## YAlN2 (space group R-3m, no. 166)
PET-MAD-S 1.6 (machine-learned potential) results
c44: 115.3 GPa
Poisson's ratio (Voigt–Reuss–Hill average): 0.264
longitudinal sound velocity vl (polycrystalline): 7.895 km s⁻¹
vt (polycrystal): 4.470 km s⁻¹
elastic-constant Debye temperature TD: 658.0 K